RaMnH9 (P63/mmc) by r2SCAN → average atomic basin volume of radium from Bader analysis 29.9 Å^3, average atomic basin volume of manganese from Bader analysis 8.7 Å^3, average atomic basin volume of hydrogen from Bader analysis 7.9 Å^3
LiCrBO3 (P-1) by r2SCAN+U → m*_DOS (electrons) 5.0 m_e, electron effective density of states (Nc) at 300 K 2.8e+20 cm^-3, energy offset of the next same-spin conduction band 0.10 eV, effective hole mass 5.5 m_e, m_dh* 8.7 m_e, hole effective density of states (Nv) at 300 K 6.4e+20 cm^-3
CaNiRh (Imma) by r2SCAN (remark: metallic, and in good metals electrons carry most of the heat) → carrier thermal conductivity at 300 K according to the Wiedemann–Franz law 40 W/m-K, Pugh ratio (K/G) 2.15, longitudinal wave velocity 5.19 km/s, S-wave velocity V_S 2.78 km/s, average sound speed v_avg 3.11 km/s, characteristic Debye temperature Θ 365 K, κ_L,min 0.93 W/m-K
Hf5Ru4Zn (P4/mmm) by r2SCAN → absorptive part of the interband relative permittivity at 0.5 eV 54, absorptive part of the interband relative permittivity at 0.75 eV 38, absorptive part of the interband relative permittivity at 1 eV 30, absorptive part of the interband relative permittivity at 1.25 eV 24, absorptive part of the interband relative permittivity at 1.5 eV 26, absorptive part of the interband relative permittivity at 2 eV 25
LaCuSnS3 (P21/m) by r2SCAN → hole mass 2° off [10−1] 0.46 m_e, effective mass of holes in the b direction 1.5 m_e, hole mass 24° off [101] 2.9 m_e
In5S8 (F-43m) by r2SCAN → atomic volume 23.9 Å³/atom
Sr7Nb6O21 (R-3) by r2SCAN → plasma energy 1.84 eV, root-mean-square Fermi velocity 3.86 ×10⁵ m/s, ρλ 56.4 ×10⁻¹⁶ Ω m², ω_p,min 0.05 eV, highest plasma frequency ω_p in any direction 2.25 eV, electrical resistivity times electron mean free path (ρ·λ) for transport along the best axis 37.6 ×10⁻¹⁶ Ω m²
LaCuZnGa2 (I-4m2) by r2SCAN → ΔH_f -0.54 eV per atom